Calculated properties

1. GaP, S replacing P next to S replacing P, charge +1, spin 1/2, about C2v symmetry, nucleus: Ga with 2 P at 2.39 to 2.40 Å and 2 S at 2.53 Å, with the most spin: r²SCAN on HSE06 geometries (remark: this charge is never the stable one; the isotropic part lacks core polarization; in a test radical the isotropic part was over 25% off the all-electron value) gallium-69 contact hyperfine constant 3413 MHz, ⁶⁹Ga anisotropic hyperfine parameter b (A∥ = a + 2b) 34.9 MHz
2. MoP (P-6m2), dissolved Sn, rich limits set by the pure elements or spontaneous vacancies, ignoring other compounds: RPBE on r²SCAN geometries (remark: the same calculation in r2SCAN missed its lab check; this route is in doubt) equilibrium activation energy for diffusion by the Mo vacancy mechanism, relative to its most stable site (Mo-rich limit) 8.18 eV, activation energy for Mo-vacancy-mediated diffusion at equilibrium under P-rich conditions, referenced to the most stable site 4.42 eV
3. Si-terminated PtSi(011) slab with Pd substituted at one Si site 3.1 Å below the surface, b < a < c setting: rev-vdW-DF2 z(Pd) − z(top atoms of clean surface) -2.80 Å, off-center displacement of Pd 0.34 Å, closest palladium–silicon contact distance 2.49 Å, closest palladium–platinum contact distance 2.66 Å, Bader effective charge of Pd -0.21 e, largest atomic displacement in the host lattice 0.60 Å
4. the reaction SiH3Cl* → SiH2Cl* + H* on Si-terminated C54-TiSi2(111) precovered with 1.7 C6H6 per nm², 1.82 nm² cell: optB88-vdW//rev-vdW-DF2 (remark: not checked against measurements; a pose with a barely broken bond is lower; an adsorbed state may be short-lived) reaction energy E_rxn, non-interacting separate adsorbates -0.52 eV
5. non-crystalline In–Ga–Zn oxide with [In]:[Ga]:[Zn] = 10:1:1, O atom (bonded to 4 In; 2.71 Å from the defect) at an O vacancy holding two H (charge 0; as two H on metals; the missing O was bonded to 2 In and 1 Ga; nearest metals In at 1.8 Å, In at 2.1 Å, Ga at 2.9 Å, In at 3.2 Å and In at 3.5 Å): r2SCAN (remark: such values missed their lab check; a learned potential made the glass) ¹⁷O NMR quadrupolar coupling parameter C_Q -2.22 MHz, quadrupole asymmetry parameter η 0.55
6. non-crystalline In–Ga–Zn oxide with [In]:[Ga]:[Zn] = 2:1:3, Zn atom (neighbours O at 1.96, 1.98, 2.14 and 2.37 Å; H at 1.61 Å; nearest metal Ga at 2.65 Å; 1.61 Å from the defect) at an O vacancy holding one H (charge -1; as H on metal; the missing O was bonded to 2 In, 1 Ga and 1 Zn; nearest metals In at 1.8 Å, In at 2.2 Å, Ga at 2.4 Å, Zn at 2.8 Å and Zn at 3.4 Å): HSE06 on r²SCAN geometries (remark: such values missed their lab check; a learned potential made the glass; it may ionize in a larger cell; metals trap two of the electrons, and in HSE06 such forms are almost never as stable as charge +1; includes a lasting rearrangement of the glass) nuclear quadrupole coupling constant C_Q of ⁶⁷Zn 34.8 MHz, quadrupole asymmetry parameter η 0.16
7. SiH3N(CH3)2 adsorbed on Ru/Si-terminated CsCl-type RuSi(110) precovered with 2.1 tmm per nm², 0.97 nm² cell, tmm: trimethylenemethane: RPBE//rev-vdW-DF2 (remark: the same calculation in rev-vdW-DF2 missed its lab check on clean surfaces; an adsorbed state may be short-lived; it may split as it lands) ΔE_ads (negative for stable adsorption) -0.64 eV, change in adsorption energy relative to the clean surface (positive = weaker binding) 0.25 eV
8. reaction C2H2* → 2 CH* on Al/Cu-terminated η2-CuAl(001) (axes b < c < a): harmonic transition-state theory on RPBE//rev-vdW-DF2 lg(k_fwd/s⁻¹) at 200 °C -10.7, lg(k_fwd/s⁻¹) at 300 °C -6.6, lg(k_fwd/s⁻¹) at 400 °C -3.7, log10(k_rev/s⁻¹) at 300 °C, per site at unit coverages -3.1, log10 of the reaction probability per gas-surface collision at 300 °C -9.8